* BaSi2 [P6/mmm], Cr substituting for Si, 1 in 24: DFT (PBEsol) (remark: doubtful) substitution energy 1.0 eV
* gamma′-AlNi3, point defect Nb(Al), 1 in 8: DFT (r2SCAN) lattice constant a 3.539 Å, mean distance from the doped site to its 12 nearest neighbours 2.534 Å, change in volume per atom 1.112 %
* Co3Ni4Al7 [P4mm], Fe substituting for Al (site 1 of 7), 14.3% Fe: DFT (PBEsol) density of states within about 0.4 eV of the Fermi level 0.631 states/eV per atom, spin polarisation near the Fermi level -26.01 %, net spin moment of the cell 3.293 μB, largest spin moment on one atom 2.736 μB
* SnGa2Co2 [P-3m1, no. 164], neutral point defect V(Co), 30-atom cell: DFT (PBEsol) density of states within about 0.4 eV of the Fermi level 0.679 states/eV per atom
* Ba3LaTi4O12 [P4/mmm], neutral Ba vacancy (site 2 of 3), 40-atom cell, from the pure elements: DFT (r2SCAN) (remark: doubtful: it includes the strain energy of another functional's geometry) formation energy 4.2 eV
* Zr3HfS8 [P2/m, no. 10], 2D sheet, 1 layer: DFT (LDA) hole mass (harmonic mean over directions) 0.243 m_e
* CrMnRuSb [F-43m], (110) surface, 6.5 Å film: DFT (PBEsol) (remark: doubtful: the cells may be in different spin or electronic states, so their differences needn't come from the stated change) spin polarisation near the Fermi level 10.79 %
* Al3V2 [C2/m, no. 12], neutral point defect Vac(Al) (12-fold site), 30-atom cell: DFT (LDA) density of states within about 0.4 eV of the Fermi level 0.681 states/eV per atom
* Sn6Cu4AuCo [P-3m1, no. 164], (10-10) facet, 10.6 Å film: HISS work function 4.4 eV
* HfGe5N8 [R-3m, no. 166]: DD-r2SCANH calculated widest gap near the Fermi level 2.431 eV, calculated gap between filled and empty levels 2.431 eV
* B6As5Sb [Pm, no. 6]: hybrid DFT (HSE06) calculated widest gap near the Fermi level 1.506 eV, calculated gap between filled and empty levels 1.506 eV
* thoreaulite (SnTa2O6), point defect Cr(Ta), 1 in 8: DFT (r2SCAN) lattice constant a 17.02 Å, lattice constant b 4.852 Å, lattice constant c 5.528 Å, mean distance from the doped site to its 6 nearest neighbours 1.954 Å, change in volume per atom -2.322 %